Compound & Space group & Functional & Result & measured \\
\hline
NaTlWCl$_{6}$ & P-31c, No. 163 & r2SCAN+U+rVV10 shifted to the HSE06 gap & long-wavelength refractive index 1.94; electronic dielectric constant 3.75; index of refraction n for 589 nm light 2.03; optical birefringence (λ → ∞) 0.001; optical anisotropy Δn (589 nm) 0.053; lowest photon energy with direct absorption coefficient α$_{dir}$ ≥ 1 μm⁻¹ 1.54 eV & - \\
Cs$_{2}$Pb(NO$_{3}$)$_{2}$Cl$_{2}$ & I4$_{1}$/amd, No. 141 & r2SCAN shifted to the HSE06 gap+SOC & long-wavelength refractive index 1.81; electronic dielectric constant 3.26; index of refraction n for 589 nm light 1.87; optical birefringence (λ → ∞) 0.043; optical anisotropy Δn (589 nm) 0.076; Abbe number 16 & - \\
wurtzite GaP & P6$_{3}$mc, No. 186 & r2SCAN shifted to the HSE06 gap & long-wavelength refractive index 2.95; electronic dielectric constant 8.72; index of refraction n for 589 nm light 3.21; optical birefringence (λ → ∞) 0.049; optical anisotropy Δn (589 nm) 0.066; lowest photon energy with direct absorption coefficient α$_{dir}$ ≥ 1 μm⁻¹ 2.90 eV & GaP (cubic, F-43m): electronic permittivity 9.11; GaP (zinc blende, F-43m): refractive index 3.452 (at 545 nm) \\
Rb$_{2}$NiCo$_{2}$S$_{4}$ & Fmmm, No. 69 & r2SCAN shifted to the HSE06 gap & long-wavelength refractive index 2.41; electronic dielectric constant 5.79; index of refraction n for 589 nm light 2.67; optical birefringence (λ → ∞) 0.292; optical anisotropy Δn (589 nm) 0.477; lowest photon energy with direct absorption coefficient α$_{dir}$ ≥ 1 μm⁻¹ 2.60 eV & - \\
MnHCl$_{3}$ & P-1, No. 2 & r2SCAN+U+rVV10 shifted to the HSE06 gap & long-wavelength refractive index 1.76; electronic dielectric constant 3.11; index of refraction n for 589 nm light 1.79; optical birefringence (λ → ∞) 0.141; optical anisotropy Δn (589 nm) 0.151; Abbe number 42 & - \\
C13H16O3Si & Cc & r2SCAN+rVV10 shifted to the HSE06 gap & long-wavelength refractive index 1.73; electronic dielectric constant 3.00; index of refraction n for 589 nm light 1.79; optical birefringence (λ → ∞) 0.231; optical anisotropy Δn (589 nm) 0.288; Abbe number 16 & - \\
Co$_{2}$ClF$_{3}$ & C2/m, No. 12 & r2SCAN+U+rVV10 shifted to the HSE06 gap & long-wavelength refractive index 1.61; electronic dielectric constant 2.60; index of refraction n for 589 nm light 1.63; optical birefringence (λ → ∞) 0.054; optical anisotropy Δn (589 nm) 0.058; Abbe number 50 & - \\
BiSnSbO6 & P-31c & r2SCAN shifted to the HSE06 gap & long-wavelength refractive index 2.10; electronic dielectric constant 4.39; index of refraction n for 589 nm light 2.16; optical birefringence (λ → ∞) 0.023; optical anisotropy Δn (589 nm) 0.018; Abbe number 23 & - \\
ordered Sr$_{0.5}$Ca$_{0.5}$I$_{2}$ & P2/m, No. 10 & r2SCAN+rVV10 shifted to the HSE06 gap & long-wavelength refractive index 1.90; electronic dielectric constant 3.60; index of refraction n for 589 nm light 1.95; optical birefringence (λ → ∞) 0.018; optical anisotropy Δn (589 nm) 0.020; Abbe number 25 & - \\
CaCu$_{2}$O$_{4}$ & I4$_{1}$/amd, No. 141 & r2SCAN shifted to the HSE06 gap & long-wavelength refractive index 2.14; electronic dielectric constant 4.60; index of refraction n for 589 nm light 2.27; optical birefringence (λ → ∞) 0.634; optical anisotropy Δn (589 nm) 0.758; Abbe number 11 & - \\
NH4Li2Be2F7 & Pnma & r2SCAN shifted to the HSE06 gap & long-wavelength refractive index 1.35; electronic dielectric constant 1.83; index of refraction n for 589 nm light 1.36; optical birefringence (λ → ∞) 0.003; optical anisotropy Δn (589 nm) 0.003; Abbe number 130 & - \\
BaAs$_{2}$S$_{4}$ & P1, No. 1 & r2SCAN+rVV10 shifted to the HSE06 gap & long-wavelength refractive index 2.46; electronic dielectric constant 6.05; index of refraction n for 589 nm light 2.64; optical birefringence (λ → ∞) 0.303; optical anisotropy Δn (589 nm) 0.371; lowest photon energy with direct absorption coefficient α$_{dir}$ ≥ 1 μm⁻¹ 2.92 eV & - \\
BaP & P-62m & r2SCAN+rVV10 shifted to the HSE06 gap & long-wavelength refractive index 2.69; electronic dielectric constant 7.23; index of refraction n for 589 nm light 3.03; optical birefringence (λ → ∞) 0.381; optical anisotropy Δn (589 nm) 0.701; lowest photon energy with direct absorption coefficient α$_{dir}$ ≥ 1 μm⁻¹ 1.70 eV & - \\
CH$_{4}$EuNaO$_{7}$P$_{2}$ & P2$_{1}$/c, No. 14 & r2SCAN+rVV10 shifted to the HSE06 gap & long-wavelength refractive index 1.69; electronic dielectric constant 2.85; index of refraction n for 589 nm light 1.73; optical birefringence (λ → ∞) 0.083; optical anisotropy Δn (589 nm) 0.124; Abbe number 16 & - \\
BaCuScSeS2 & Cmcm & r2SCAN shifted to the HSE06 gap & long-wavelength refractive index 2.58; electronic dielectric constant 6.67; index of refraction n for 589 nm light 2.83; optical birefringence (λ → ∞) 0.172; optical anisotropy Δn (589 nm) 0.255; lowest photon energy with direct absorption coefficient α$_{dir}$ ≥ 1 μm⁻¹ 2.37 eV & - \\
LaNpN2Te & Cmcm & r2SCAN shifted to the HSE06 gap & long-wavelength refractive index 3.34; electronic dielectric constant 11.1; index of refraction n for 589 nm light 3.35; optical birefringence (λ → ∞) 0.480; optical anisotropy Δn (589 nm) 0.379; lowest photon energy with direct absorption coefficient α$_{dir}$ ≥ 1 μm⁻¹ 1.20 eV & - \\
C$_{28}$H$_{40}$B$_{2}$N$_{8}$Ni & P-1, No. 2 & r2SCAN+rVV10 shifted to the HSE06 gap & long-wavelength refractive index 1.66; electronic dielectric constant 2.77; index of refraction n for 589 nm light 1.68; optical birefringence (λ → ∞) 0.108; optical anisotropy Δn (589 nm) 0.114; Abbe number 54 & - \\
CeSr$_2$LiSe$_4$ & P2/m, #10 & r2SCAN+rVV10 shifted to the HSE06 gap & long-wavelength refractive index 2.18; electronic dielectric constant 4.74; index of refraction n for 589 nm light 2.26; optical birefringence (λ → ∞) 0.062; optical anisotropy Δn (589 nm) 0.076; lowest photon energy with direct absorption coefficient α$_{dir}$ ≥ 1 μm⁻¹ 3.98 eV & - \\
CsTl$_{2}$TiBr$_{6}$ & C2/m, No. 12 & r2SCAN+U+rVV10 shifted to the HSE06 gap & long-wavelength refractive index 1.94; electronic dielectric constant 3.77; index of refraction n for 589 nm light 2.01; optical birefringence (λ → ∞) 0.040; optical anisotropy Δn (589 nm) 0.054; lowest photon energy with direct absorption coefficient α$_{dir}$ ≥ 1 μm⁻¹ 3.72 eV & - \\
Pb2Sb2Te5 & P-3m1 & r2SCAN+rVV10 shifted to the HSE06 gap & long-wavelength refractive index 5.47; electronic dielectric constant 29.9; index of refraction n for 589 nm light 6.19; optical birefringence (λ → ∞) 0.183; optical anisotropy Δn (589 nm) 2.047; lowest photon energy with direct absorption coefficient α$_{dir}$ ≥ 1 μm⁻¹ 0.92 eV & - \\
Cs2InVBr6 & Fm-3m & r2SCAN+U+rVV10 shifted to the HSE06 gap & long-wavelength refractive index 2.16; electronic dielectric constant 4.65; index of refraction n for 589 nm light 2.51; lowest photon energy with direct absorption coefficient α$_{dir}$ ≥ 1 μm⁻¹ 2.39 eV; computed absorption onset relative to the band gap 1.06 eV; lowest photon energy with direct absorption coefficient α$_{dir}$ ≥ 10 μm⁻¹ 2.51 eV & - \\
In2NpI4Br2 & C2/m & r2SCAN+rVV10 shifted to the HSE06 gap & long-wavelength refractive index 2.27; electronic dielectric constant 5.15; index of refraction n for 589 nm light 2.57; optical birefringence (λ → ∞) 0.082; optical anisotropy Δn (589 nm) 0.239; lowest photon energy with direct absorption coefficient α$_{dir}$ ≥ 1 μm⁻¹ 1.99 eV & - \\
SrY$_{2}$O$_{4}$ & Pnma, No. 62 & r2SCAN shifted to the HSE06 gap & long-wavelength refractive index 1.91; electronic dielectric constant 3.63; index of refraction n for 589 nm light 1.94; optical birefringence (λ → ∞) 0.034; optical anisotropy Δn (589 nm) 0.036; Abbe number 45 & - \\
Cm$_{2}$Br$_{5}$ & P2$_{1}$/m, No. 11 & r2SCAN+rVV10 shifted to the HSE06 gap & long-wavelength refractive index 2.29; electronic dielectric constant 5.24; index of refraction n for 589 nm light 2.41; optical birefringence (λ → ∞) 0.249; optical anisotropy Δn (589 nm) 0.654; lowest photon energy with direct absorption coefficient α$_{dir}$ ≥ 1 μm⁻¹ 1.74 eV & - \\
Sr$_{2}$GdRuO$_{6}$ & C2/m, No. 12 & r2SCAN shifted to the HSE06 gap & long-wavelength refractive index 2.24; electronic dielectric constant 5.00; index of refraction n for 589 nm light 2.38; optical birefringence (λ → ∞) 0.015; optical anisotropy Δn (589 nm) 0.024; lowest photon energy with direct absorption coefficient α$_{dir}$ ≥ 1 μm⁻¹ 2.98 eV & - \\
UMg$_2$Rb$_3$Se$_6$ & C2/m, #12 & r2SCAN+rVV10 shifted to the HSE06 gap & long-wavelength refractive index 2.30; electronic dielectric constant 5.30; index of refraction n for 589 nm light 2.52; optical birefringence (λ → ∞) 0.121; optical anisotropy Δn (589 nm) 0.215; lowest photon energy with direct absorption coefficient α$_{dir}$ ≥ 1 μm⁻¹ 2.52 eV & - \\
Cs2ZrI6 & Fm-3m & r2SCAN+rVV10 shifted to the HSE06 gap & long-wavelength refractive index 2.13; electronic dielectric constant 4.54; index of refraction n for 589 nm light 2.32; lowest photon energy with direct absorption coefficient α$_{dir}$ ≥ 1 μm⁻¹ 2.77 eV; computed absorption onset relative to the band gap 0.17 eV; lowest photon energy with direct absorption coefficient α$_{dir}$ ≥ 10 μm⁻¹ 2.95 eV & - \\
Ba$_{2}$Cd(BO$_{3}$)$_{2}$ & C2/m, No. 12 & r2SCAN shifted to the HSE06 gap & long-wavelength refractive index 1.80; electronic dielectric constant 3.24; index of refraction n for 589 nm light 1.82; optical birefringence (λ → ∞) 0.062; optical anisotropy Δn (589 nm) 0.064; Abbe number 54 & - \\
Rb$_{3}$Y$_{2}$BiSe$_{6}$ & C2/m, No. 12 & r2SCAN+rVV10 shifted to the HSE06 gap & long-wavelength refractive index 2.43; electronic dielectric constant 5.92; index of refraction n for 589 nm light 2.62; optical birefringence (λ → ∞) 0.158; optical anisotropy Δn (589 nm) 0.219; Abbe number 9.8 & - \\
Na2Ge(OH)6 & R-3 & r2SCAN+rVV10 shifted to the HSE06 gap & long-wavelength refractive index 1.58; electronic dielectric constant 2.49; index of refraction n for 589 nm light 1.59; optical birefringence (λ → ∞) 0.023; optical anisotropy Δn (589 nm) 0.023; Abbe number 67 & - \\
RbGe$_{3}$P$_{3}$ & Pmc2$_{1}$, No. 26 & r2SCAN+rVV10 shifted to the HSE06 gap & long-wavelength refractive index 2.83; electronic dielectric constant 8.03; index of refraction n for 589 nm light 3.21; optical birefringence (λ → ∞) 0.250; optical anisotropy Δn (589 nm) 0.333; lowest photon energy with direct absorption coefficient α$_{dir}$ ≥ 1 μm⁻¹ 2.28 eV & - \\
VSi2O6 & Pbca & r2SCAN+U shifted to the HSE06 gap & long-wavelength refractive index 1.86; electronic dielectric constant 3.46; index of refraction n for 589 nm light 1.92; optical birefringence (λ → ∞) 0.069; optical anisotropy Δn (589 nm) 0.071; Abbe number 13 & - \\